Simulation summary

CdGe2O5(010) surface in #2, 9.9 Å film | rVV10 (remark: doubtful: it includes the strain energy of another functional's geometry) | surface energy per unit area: 1.5 J m⁻²
Hf4IrPd in #124, gold on the palladium site, 1 in 4 | TM (remark: doubtful: it includes the strain energy of another functional's geometry) | substitutional energy: 0.3 eV
CaZnPb, (10-10) surface slab, about 12 Å thick, with Ga for the outermost Zn | r2SCAN | electron work function: 4.5 eV
Rb2NaIrBr6(10-10) surface in #164, 19.1 Å film | PBEsol | surface energy per unit area: 0.1 J m⁻²
Co2NiTe6 in #162 | SevenNet-l3i5 (machine-learned potential) (remark: doubtful: it includes the strain energy of another functional's geometry) | E_form: -0.2 eV per atom
Ta3GeN in Cmcm, As substituting for Ge, 1 in 6 | HSE06 | substitutional energy: 0.1 eV
YAgS2 in #113 | PET-OMat-S (machine-learned potential) | E_form: -1.4 eV per atom
Ca3Ag2Al7 in #166, neutral carbon in an interstitial position, 48-atom cell | PBEsol | density of electronic states g(E) within roughly 0.4 eV on either side of the Fermi level: 0.379 states/eV per atom
PdNiSn4 in P21/c, (010) surface, 10.4 Å film | LDA | electron work function: 4.5 eV
KRhSe2 in R3m, (11-20) surface, 9.6 Å film | PBEsol | electron affinity χ: 3.5 eV
TiCu2Ag6 in #71 | r2SCAN | atomic volume: 16 Å3/atom
NiF3, (11-20) surface slab, about 10 Å thick, with H for the outermost F | r2SCAN | net spin moment: 0.2 μB/atom